Computed values

amorphous InGaZnO4 (a-InGaZnO4), O atom (bonded to 2 In, 1 Ga and 1 Zn; 3.93 Å from the defect) at an O vacancy (charge +2; the missing O was bonded to 2 In and 1 Zn; nearest metals In at 2.0 Å, In at 2.1 Å, Zn at 2.8 Å, Zn at 3.5 Å and Ga at 3.6 Å) by LAK on r²SCAN geometries (remark: such values missed their lab check; a learned potential made the glass; includes a lasting rearrangement of the glass) -> quadrupole coupling C_Q of ¹⁷O 0.96 MHz